* the gas-phase ion-pair formation e⁻ + 4-NCC6H4NH2 → C6H6N⁺ (SMILES Nc1cc[c]cc1) + CN⁻ + e⁻, parent molecule: 4-aminobenzonitrile: CCSD(T)//ωB97X-D3(BJ) (remark: not checked against measurements) thermodynamic energy threshold E_thr at 0 K 9.70 eV
* gas-phase DEA reaction InCl2Br + e⁻ → InClBr + Cl⁻: ωB97M-V//ωB97X-D3(BJ) (remark: not checked against measurements) thermodynamic energy threshold E_thr at 0 K 0.09 eV